Within GFN1-xTB (tight binding), Ge$_{3}$Si$_{4}$Sn$_{3}$ (space group Imm2) is found to have an energy of mixing from Ge3Si2 and Sn3Si2 in the Imm2 structure of -133.3 meV/atom.